Compound, Space group, Case, Theory, Remark, Result
baddeleyite-type hafnium oxide, -, "Ba-C pair (Ba_Hf–C_O), charge +1, spin 1/2, on the O site with 3 Hf at a mean 2.08 Å, about C1 symmetry, nucleus: Hf with 7 O at 2.01 to 2.25 Å, 3.15 Å from the atom with the most spin", PBEsol on HSE06 geometries, this charge is never the stable one, Voronoi spin population of the atom 0.017 electrons
"α-Al2O3(0001) after hydroxylation, with 5.1 OH/nm² in terminal and 5.1 OH/nm² in bridging positions", -, "O atom (bonded to H and C, and to Al of the surface; donating an H bond to O) of intact adsorbed MeOH, coverage = 0.73/nm2", r2SCAN ΔSCF on r2SCAN+rVV10 geometries, not checked against measurements; a bond of the surface opens, ΔBE(O 1s) vs. O bonded to H and C in MeOH(g) 1.04 eV; initial-state part of the O 1s shift (relative to O bonded to H and C in gaseous MeOH) 2.73 eV; final-state (screening) part of the O 1s shift (relative to O bonded to H and C in gaseous MeOH) -1.69 eV
gaseous InBr3(PMe3), -, name: tribromo(trimethylphosphine)indium, G0W0@ωB97X-D3(BJ)//ωB97X-D3(BJ), not checked against measurements, "ionization energy of occupied level 8, counted from the highest, degenerate levels grouped 15.5 eV; ionization energy of occupied level 9, counted from the highest, degenerate levels grouped 16.2 eV; ionization energy of occupied level 10, counted from the highest, degenerate levels grouped 16.6 eV; ionization energy of occupied level 11, counted from the highest, degenerate levels grouped 19.2 eV; ionization energy of occupied level 12, counted from the highest, degenerate levels grouped 22.8 eV; ionization energy of occupied level 13, counted from the highest, degenerate levels grouped 23.3 eV"
LaAlO3 (amorphous), -, "one H2O molecule, static geometry at the minimum-energy site of one simulation cell, centre 2.27 Å from the closest atom of the guest-free glass, closest contact H···O = 1.53 Å", r2SCAN+rVV10, "a learned potential made the glass; for the intact gas, which may also react with the glass", highest harmonic frequency of the guest (host atoms fixed) 2970 1/cm; 2nd highest harmonic frequency of the guest (host atoms fixed) 2740 1/cm; 3rd largest harmonic wavenumber of the guest species with the host immobilized 1630 1/cm; rigid-host harmonic frequency ω of guest mode 4 (in descending order of frequency) 1030 1/cm; rigid-host harmonic frequency ω of guest mode 5 (in descending order of frequency) 980 1/cm; rigid-host harmonic frequency ω of guest mode 6 (in descending order of frequency) 820 1/cm
(101) facet of SiO2 in the α-cristobalite phase capped with 4.9 OCH3 per nm², -, "O atom (in HO2; bonded to H and O; donating an H bond to O) of reacted O2 (turned into HO2 (with H from the slab, on C)), coverage = 0.61/nm2", r2SCAN+rVV10, other products may be lower, internuclear distance of the oxygen-hydrogen bond 0.97 angstrom; r(O-O) 1.46 angstrom; H···O hydrogen-bond length (as donor) 1.98 angstrom; z coordinate relative to the highest non-hydrogen atom of the slab without adsorbate 0.2 angstrom
surface reaction H2O2(ads) → OOH(ads) + H(ads) on Rh(111) precovered with 1.9 ethylcyclopentadienyl groups per nm², -, 1.57 nm² surface supercell, harmonic transition-state theory on RPBE//rev-vdW-DF2, "may be too fast, as any rise to the separated fragments isn't counted; a reactant or product has no intact minimum", log10 k_fwd (s⁻¹) at 200 °C 6.7; log10 k_fwd (s⁻¹) at 300 °C 7.8; log10 k_fwd (s⁻¹) at 400 °C 8.5
"bare Si(111), with adatoms and rest atoms (2×2)", -, "Cl atom (in ClMoO2; bonded to Mo) of reacted MoO2Cl2 (split into ClMoO2 (on Si) and Cl (on Si)), coverage 0.65 per nm²", HSE06 ΔSCF on r2SCAN+rVV10 geometries, "its lab check passed, but had no case like this; the real surface's full reconstruction is left out; other products may be lower", "Cl 2p3/2 core-level binding energy (CLBE, from the surface's pre-adsorption vacuum level, aligned to one measured peak) 203.41 eV"
diamond (carbon), -, "S-H pair (S_C–H_i), charge 0, spin 1/2, about Cs symmetry, nucleus: C with 3 C at 1.51 to 1.54 Å and 1 S at 1.78 Å, 1.78 Å from the atom with the most spin", HSE06 hybrid DFT, -, A_iso(¹³C) 147 MHz; dipolar ¹³C hyperfine coupling constant T (A∥ = a_iso + 2T) 9.81 MHz; Voronoi spin population of the atom 0.089 electrons; PAW-sphere s spin population of the atom 0.020 electrons; net p-electron spin within the atom's projector augmented-wave sphere 0.053 electrons
molybdenum mononitride, Pnma, "migration of the B interstitial, equilibrium configuration B replacing N (host N ejected), highest transition state for diffusion in 3D, 2-fold N coordination", r2SCAN meta-GGA, -, vibrational quantum of B for the lower of two modes orthogonal to the reaction coordinate (rigid host) 78 meV; energy ħω of the higher of the two B modes transverse to the diffusion path (frozen lattice) 109 meV
amorphous Ga-Zn-O with Ga:Zn = 1:5, -, "Zn atom (with a share of the trapped electrons; neighbours O at 2.05, 2.06 and 2.14 Å; nearest metal Zn at 2.42 Å; 3.67 Å from the defect) at interstitial H (charge -1; as a hydroxyl; nearest metals Zn at 2.3 Å, Zn at 2.3 Å, Zn at 2.4 Å, Zn at 2.6 Å and Zn at 2.9 Å)", LAK on r2SCAN geometries, "such values missed their lab check; a learned potential made the glass; it may ionize in a larger cell; metals trap two of the electrons, and in HSE06 such forms are almost never as stable as charge +1; includes a lasting rearrangement of the glass", ⁶⁷Zn quadrupole coupling C_Q (eQV_zz/h) 34.9 MHz; quadrupolar asymmetry parameter η_Q 0.05
amorphous In-Ga-O with In:Ga = 3:1, -, "In atom (bonded to 6 O; to 5 O without the defect; 3.18 Å from the defect) at interstitial H (charge -1; as H on metal; nearest metals In at 1.9 Å, In at 1.9 Å, In at 2.4 Å, In at 3.1 Å and In at 3.2 Å)", r2SCAN meta-GGA, "not checked against measurements; a learned potential made the glass; usually not the lowest form at this charge; without the cell's charged background, about 0.2 eV higher per unit of positive charge; with the core hole its sign may differ", "In 1s binding energy shift without final-state effects, relative to the In average in the defect-free film 0.02 eV; initial-state contribution to the In 1s binding energy shift, referenced to the same atom with no defect present -0.27 eV"
a bilayer of GaSe-type Ga2SSe (S-Ga-Ga-Se from the bottom) on ZrS2 in AbC BccB stacking, -, "sites lettered from the bottom, anions in capitals, strained to a common lattice", r2SCAN+rVV10, not checked against measurements, "energy relative to AbC AbbA stacking 12.53 meV per unit cell; interlayer spacing d (between the facing atomic planes) 3.157 angstrom; out-of-plane potential difference (top minus bottom, in vacuum) 238.6 mV; interlayer shear mode (SM) frequency for rigid layers 14.0 1/cm; rigid-layer LBM frequency 32.8 1/cm; sheet density of electrons donated by the lower layer to the upper layer -0.85 ×10¹² cm⁻²"
cleavage of adsorbed cyclo[CH(SiCl3)CHCHCHCH] into adsorbed cyclopentadienyl and adsorbed SiCl3 on the mixed Si/Ti-terminated Ti5Si3(0001) surface, -, -, RPBE//rev-vdW-DF2, not checked against measurements; the program warned about an electronic state, reaction energy with each species adsorbed separately -2.10 eV
surface step SiI2OCH(CH2N(CH3)2)(CH3)* → dmap* + SiI2* on the Ni/Si-terminated NiSi(010) surface (axes b < a < c), -, dmap: 1-dimethylamino-2-propoxide, optB88-vdW//rev-vdW-DF2, the same calculation in rev-vdW-DF2 missed its lab check; the surface itself rearranges, E_a from the adsorbed reactant 0.39 eV
surface reaction SiCl4_ad → SiCl3_ad + Cl_ad on Si-terminated WSi2(112) (tetragonal phase) in the presence of 12.1 coadsorbed O per nm², -, 1.24 nm² surface supercell, rev-vdW-DF2, "this method missed its lab check on clean surfaces' barriers; the surface itself rearranges; the barrier may be too high, as the path starts above the reactants' lowest state; the layer rearranges into a higher form than its reference, and a lower one may exist; may include a further rebuilding of the surface; the barrier may be too low, as DFT didn't follow the whole path", E_a from the adsorbed reactant 2.08 eV
"SiHCl3* → SiHCl2* + Cl* step on IrSi(011) with Si termination, axes b < a < c, and 19.1 Ir per nm² preadsorbed", -, 1.57 nm² surface supercell, harmonic transition-state theory on RPBE//rev-vdW-DF2, the surface itself rearranges; the saddle is mainly another motion than the bond's breaking, log10 of the fraction of gas-phase collisions with the surface that lead to reaction at 300 °C -10.9
amorphous In-Ga oxide (In:Ga = 1:5), -, "Ga atom (bonded to 5 O; 3.71 Å from the defect) at an O vacancy holding one H (charge -1; as H on metal; the missing O was bonded to 3 Ga; nearest metals Ga at 2.0 Å, Ga at 2.2 Å, Ga at 2.2 Å, Ga at 3.4 Å and In at 3.5 Å)", r2SCAN meta-GGA, "not checked against measurements; a learned potential made the glass; it may ionize in a larger cell; metals trap two of the electrons, and in HSE06 such forms are almost never as stable as charge +1; without the cell's charged background, about 0.2 eV higher per unit of positive charge; with the core hole its sign may differ", "Ga 1s binding energy shift without final-state effects, relative to the Ga average in the defect-free film -0.43 eV; initial-state contribution to the Ga 1s binding energy shift, referenced to the same atom with no defect present -0.11 eV"
"Ru(0001), with a full layer of H in fcc hollows", -, "C atom (in C8H22N2Si; bonded to 3 H and C; C-C 1.53 Å) of reacted SiH2(NHtBu)2 (turned into C8H23N2Si (with H from the slab, on Ru)), coverage 0.63 per nm²", r2SCAN ΔSCF on r2SCAN+rVV10 geometries, "its lab check passed, but had no case like this; other products may be lower; the hole is probably overscreened in this small cell", "C 1s BE (vs. E_F, one-point calibration to experiment) 284.71 eV"
CH3OH coadsorbed with acac on Mo(110) (acac preadsorbed at 2.3 nm⁻²), -, "1.75 nm² cell, acac: acetylacetonate", RPBE//rev-vdW-DF2, the same calculation in rev-vdW-DF2 missed its lab check on clean surfaces; the layer has a lower arrangement that the search missed; the clean surface's cell may differ in width, ΔE_ads relative to the clean surface (positive = weaker adsorption) 0.36 eV
AlSb (space group F-43m) doped with 5.4×10²⁰ cm⁻³ Si occupying 3.12% of the Sb sublattice, -, "periodic doping, neutral charge state, lattice vectors held at pristine r2SCAN+rVV10 values, SOC off", TASK on r2SCAN geometries, the same calculation in HSE06 missed its lab check, hole Drude effective mass 0.412 m0; bare plasma energy 1.34 eV
the reaction Ir(CH2CHCH2)(CO)3* → Ir(CH2CHCH2)(CO)2* + CO* on Ir(111) precovered with 3.1 CH2CHCH2 per nm², -, 1.61 nm² cell, harmonic transition-state theory on rev-vdW-DF2, "this method missed its lab check on clean surfaces' barriers; may be too fast, as any rise to the separated fragments isn't counted", "base-10 logarithm of the reaction probability per incident gas molecule at 300 °C, if not blocked by the layer 0.0"
"CNH(a) → NH(a) + C(a), NiAl(100), Al termination", -, -, optB88-vdW//rev-vdW-DF2, the same calculation in rev-vdW-DF2 missed its lab check, E_a from the adsorbed reactant 0.98 eV
gas-phase dissociation ScCl3(NMe3) → ScCl2(NMe3) + Cl, -, -, ωB97M-V//ωB97X-D3(BJ), not checked against measurements, bond dissociation energy at 0 K 5.36 eV
amorphous Ga-Zn-O with Ga:Zn = 5:1, -, "Ga atom (bonded to 4 O at 1.84 to 1.89 Å) (the higher in coupling of 2 such), quenched structure 7, no defects", r2SCAN with semicore states, such values missed their lab check; a learned potential made the glass, NQCC C_Q for Ga-71 16.2 MHz